Simulation summary

compound & symmetry & system & functional & remark & workfunction [eV] \\
\hline
Ba1 Ge2 Y1 Zn2 & - & (11-20) film, about 8 Å thick (on the ordered crystal's own axes) & GGA-PBEsol & - & 3.41 \\
Hf3 N6 Ta1 Ti2(010) surface & C2/m & 14.0 Å film & r²SCAN & - & 3.19 \\
La3CoAl3Si2 & - & (10-10) film, about 12 Å thick (on the ordered crystal's own axes) & HSE & - & 2.73 \\
Pd5Sn & - & (110) film, about 9 Å thick ({111} on the underlying cubic axes), with Pt for the outermost Pd & r²SCAN & - & 5.37 \\
Hf3 Si2(101) surface & P4/mbm & 9.6 Å film & HSE & - & 3.69 \\
B1 Cr1 Zr1(001) surface & P4/nmm & 13.4 Å film & SCAN+rVV10 & - & 3.81 \\
Ni1 Pd2(110) surface & Immm & 10.8 Å film & HSE & - & 4.66 \\
C1 Hf2 Sb1(11-20) surface & R-3m & 8.5 Å film & r²SCAN & - & 4.14 \\
MgRh2Zn3 & P21/m & (010) surface, 4.0 Å film & GGA-PBEsol & - & 3.73 \\
C6 Hf2 Nb3 Ti1(100) surface & C2/m & 4.8 Å film & BEEF-vdW & - & 3.85 \\
HfNbMn2 & P4/mmm & (110) surface, 4.3 Å film & HSE & doubtful & 4.30 \\
Pd1 Pt2 Ta1(100) surface & Pmmn & 13.6 Å film & DFT-LDA & - & 5.35 \\
Cu1 Ga1 Zr1(11-20) surface & P-6m2 & 10.4 Å film & SCAN+rVV10 & - & 4.41 \\
Au5 Sc1 Y4(110) surface & P4/mmm & 4.9 Å film & r²SCAN & - & 3.41 \\
Ag8 Pd1(100) surface & I4/mmm & 8.6 Å film & DFT-LDA & - & 4.34 \\
Co1 La1 Ni1 P2(100) surface & I-4m2 & 5.7 Å film & r2SCAN+rVV10 & - & 3.40 \\